r2SCAN+rVV10 run on Mo3WTe6Se2 (P-6m2) finished: electron effective mass for density of states calculations = 0.94 m_e, effective density of states for electrons at room temperature = 2.3e+19 cm⁻³, energy of the next conduction band above the lowest one = 0.69 eV, hole mass = 1.2 m_e, mdh* = 2.1 m_e, effective density of states in the valence band at room temperature = 7.4e+19 cm⁻³
r2SCAN+rVV10 run on MgCaCs2Sb2 (P-4m2) finished: electron effective mass for density of states calculations = 0.27 m_e, effective density of states for electrons at room temperature = 3.4e+18 cm⁻³, energy of the next conduction band above the lowest one = 0.52 eV, hole mass = 1.6 m_e, mdh* = 3.4 m_e, effective density of states in the valence band at room temperature = 1.6e+20 cm⁻³
r2SCAN+rVV10 run on TlRhBr6 (C2/m) finished: electron effective mass for density of states calculations = 1.3 m_e, effective density of states for electrons at room temperature = 3.6e+19 cm⁻³, energy of the next conduction band above the lowest one = 0.38 eV, hole mass = 2.0 m_e, mdh* = 2.4 m_e, effective density of states in the valence band at room temperature = 9.2e+19 cm⁻³
r2SCAN+U run on VSc2ZnO6 (P1) finished: electron effective mass for density of states calculations = 2.3 m_e, effective density of states for electrons at room temperature = 8.9e+19 cm⁻³, energy separation to the next conduction band of the same spin = 0.32 eV, opposite-spin CB edge relative to the overall CB minimum = 0.69 eV, hole mass = 14 m_e, mdh* = 11 m_e
r2SCAN+rVV10 run on olivine-type Ca2SiSe4 finished: electron effective mass for density of states calculations = 1.7 m_e, effective density of states for electrons at room temperature = 5.6e+19 cm⁻³, energy of the next conduction band above the lowest one = 0.00 eV, hole mass = 1.5 m_e, mdh* = 2.9 m_e, effective density of states in the valence band at room temperature = 1.2e+20 cm⁻³
r2SCAN+U+rVV10 run on WK2Br2Cl4 (I4/m) finished: electron effective mass for density of states calculations = 3.1 m_e, effective density of states for electrons at room temperature = 1.4e+20 cm⁻³, energy separation to the next conduction band of the same spin = 1.00 eV, hole mass = 12 m_e, mdh* = 12 m_e, effective density of states in the valence band at room temperature = 1e+21 cm⁻³
r2SCAN+rVV10 run on PaSc2K2S6 (C2/m) finished: electron effective mass for density of states calculations = 1.8 m_e, effective density of states for electrons at room temperature = 6e+19 cm⁻³, energy separation to the next conduction band of the same spin = 0.09 eV, opposite-spin CB edge relative to the overall CB minimum = 0.09 eV, hole mass = 27 m_e, mdh* = 8.8 m_e
r2SCAN+U run on BaCo3V2O10H2 (R-3m) finished: electron effective mass for density of states calculations = 11 m_e, effective density of states for electrons at room temperature = 9.7e+20 cm⁻³, energy separation to the next conduction band of the same spin = 0.00 eV, hole mass = 8.6 m_e, mdh* = 7.8 m_e, effective density of states in the valence band at room temperature = 5.5e+20 cm⁻³
r2SCAN+rVV10 run on TcTlH2Cl8 (C2/m) finished: electron effective mass for density of states calculations = 5.0 m_e, effective density of states for electrons at room temperature = 2.8e+20 cm⁻³, energy separation to the next conduction band of the same spin = 0.37 eV, hole mass = 0.34 m_e, mdh* = 1.5 m_e, effective density of states in the valence band at room temperature = 4.5e+19 cm⁻³
r2SCAN+U run on Ni4Li3SbO8 (C2/m) finished: electron effective mass for density of states calculations = 0.31 m_e, effective density of states for electrons at room temperature = 4.3e+18 cm⁻³, energy separation to the next conduction band of the same spin = 0.89 eV, opposite-spin CB edge relative to the overall CB minimum = 0.08 eV, hole mass = 1.8 m_e, mdh* = 1.4 m_e
r2SCAN+rVV10 run on Bi4PaPrSr2 (P2/m) finished: electron effective mass for density of states calculations = 2.2 m_e, effective density of states for electrons at room temperature = 8.4e+19 cm⁻³, energy of the next conduction band above the lowest one = 0.01 eV, hole mass = 0.36 m_e, mdh* = 0.62 m_e, effective density of states in the valence band at room temperature = 1.2e+19 cm⁻³
r2SCAN+U run on PuMn2Sr3O9 (C2/m) finished: electron effective mass for density of states calculations = 3.5 m_e, effective density of states for electrons at room temperature = 1.6e+20 cm⁻³, energy separation to the next conduction band of the same spin = 0.11 eV, hole mass = 4.5 m_e, mdh* = 8.5 m_e, effective density of states in the valence band at room temperature = 6.2e+20 cm⁻³
r²SCAN run on Sc2O3 (R-3) finished: electron effective mass for density of states calculations = 5.0 m_e, effective density of states for electrons at room temperature = 2.8e+20 cm⁻³, energy of the next conduction band above the lowest one = 0.47 eV, hole mass = 3.1 m_e, mdh* = 12 m_e, effective density of states in the valence band at room temperature = 1.1e+21 cm⁻³
r2SCAN+U run on Li7Mn5O12 (P-1) finished: electron effective mass for density of states calculations = 14 m_e, effective density of states for electrons at room temperature = 1.3e+21 cm⁻³, energy separation to the next conduction band of the same spin = 0.12 eV, hole mass = 5.2 m_e, mdh* = 10 m_e, effective density of states in the valence band at room temperature = 8.1e+20 cm⁻³
r2SCAN+rVV10 run on C8H14N4O4S2Zn (C2/c) finished: electron effective mass for density of states calculations = 11 m_e, effective density of states for electrons at room temperature = 9e+20 cm⁻³, energy of the next conduction band above the lowest one = 0.00 eV, hole mass = 6.2 m_e, mdh* = 7.0 m_e, effective density of states in the valence band at room temperature = 4.6e+20 cm⁻³
r2SCAN+rVV10 run on KPb2LaCl8 (Pmmm) finished: electron effective mass for density of states calculations = 0.54 m_e, effective density of states for electrons at room temperature = 1e+19 cm⁻³, energy of the next conduction band above the lowest one = 0.25 eV, hole mass = 1.6 m_e, mdh* = 1.8 m_e, effective density of states in the valence band at room temperature = 6.1e+19 cm⁻³
r²SCAN run on PuAcLiO5 (C2/c) finished: electron effective mass for density of states calculations = 7.3 m_e, effective density of states for electrons at room temperature = 4.9e+20 cm⁻³, energy separation to the next conduction band of the same spin = 0.05 eV, mdh* = 22 m_e, effective density of states in the valence band at room temperature = 2.6e+21 cm⁻³, energy offset ΔE to the next same-spin valence band = 0.00 eV
r2SCAN+rVV10 run on C11H8N2S (P21) finished: electron effective mass for density of states calculations = 3.8 m_e, effective density of states for electrons at room temperature = 1.9e+20 cm⁻³, energy of the next conduction band above the lowest one = 0.05 eV, hole mass = 6.3 m_e, mdh* = 4.8 m_e, effective density of states in the valence band at room temperature = 2.7e+20 cm⁻³
r²SCAN run on TiHf3O8 (I-42m) finished: electron effective mass for density of states calculations = 6.8 m_e, effective density of states for electrons at room temperature = 4.4e+20 cm⁻³, energy of the next conduction band above the lowest one = 0.35 eV, hole mass = 2.2 m_e, mdh* = 3.2 m_e, effective density of states in the valence band at room temperature = 1.4e+20 cm⁻³
r2SCAN+rVV10 run on C5H5NO4S (P212121) finished: electron effective mass for density of states calculations = 9.8 m_e, effective density of states for electrons at room temperature = 7.7e+20 cm⁻³, energy of the next conduction band above the lowest one = 0.00 eV, hole mass = 16 m_e, mdh* = 15 m_e, effective density of states in the valence band at room temperature = 1.5e+21 cm⁻³
r2SCAN+U run on Ca2VP3O11 (P21/c) finished: electron effective mass for density of states calculations = 10 m_e, effective density of states for electrons at room temperature = 8.1e+20 cm⁻³, energy separation to the next conduction band of the same spin = 0.00 eV, opposite-spin CB edge relative to the overall CB minimum = 1.27 eV, hole mass = 43 m_e, mdh* = 12 m_e
r²SCAN run on AuLi3Na2O4 (C2/m) finished: electron effective mass for density of states calculations = 2.0 m_e, effective density of states for electrons at room temperature = 7.3e+19 cm⁻³, energy of the next conduction band above the lowest one = 1.34 eV, hole mass = 3.0 m_e, mdh* = 3.3 m_e, effective density of states in the valence band at room temperature = 1.5e+20 cm⁻³
r²SCAN run on CeWO5 (C2/c) finished: electron effective mass for density of states calculations = 5.0 m_e, effective density of states for electrons at room temperature = 2.8e+20 cm⁻³, energy of the next conduction band above the lowest one = 0.14 eV, hole mass = 2.3 m_e, mdh* = 2.5 m_e, effective density of states in the valence band at room temperature = 9.7e+19 cm⁻³
r²SCAN run on TaSbO4 (P-1) finished: electron effective mass for density of states calculations = 6.8 m_e, effective density of states for electrons at room temperature = 4.4e+20 cm⁻³, energy of the next conduction band above the lowest one = 0.01 eV, hole mass = 1.9 m_e, mdh* = 3.6 m_e, effective density of states in the valence band at room temperature = 1.7e+20 cm⁻³